Computed values

1. hexagonal CaMgCu (space group P-62m), (10-10) surface plane, 6.5 Å thick: r²SCAN+D3(BJ)-ATM calculated band gap 0.00 eV
2. tetragonal Sr2PtNi3Sb4 (space group P-4m2), neutral v_Sb center (site 1 of 3), 30-site supercell, all Δμ = 0 relative to the elemental phases: MACE-MPA-0 (machine-learned potential) defect formation energy 1.52 eV
3. NbAu2 (space group P6/mmm), (10-10) surface, 16.0 Å film: r2SCAN surface energy 2.07 J/m²
4. monoclinic Cd3Zn4S7 (space group Cm), neutral v_Zn center (site 4 of 4), 28-site supercell, all Δμ = 0 relative to the elemental phases: PBEsol defect formation energy 4.10 eV
5. Pb4Sn2Se3Te3 (space group P1), neutral Se vacancy (site 1 of 3), 24-atom cell, from the pure elements: HSE06 (remark: doubtful: it includes the strain energy of another functional's geometry) defect formation energy 2.40 eV
6. K2AuAgO4 (space group Amm2), (010) surface, 8.6 Å film: r²SCAN+D3(BJ)-ATM (remark: doubtful: it includes the strain energy of another functional's geometry) surface energy 0.31 J/m²
7. Zr3AlC2 MAX phase, La_Zr center (6-fold site), 1/24 substitution: PBEsol density of states within about 0.4 eV of the Fermi level 0.330 states/eV per atom
8. monoclinic Mg3CdZn3O7 (space group Cm), neutral v_Zn center (site 3 of 3), supercell size: 28 atoms: HISS calculated gap between filled and empty levels 1.797 eV, net spin moment of the cell 2 μB, largest spin moment on one atom 0.806 μB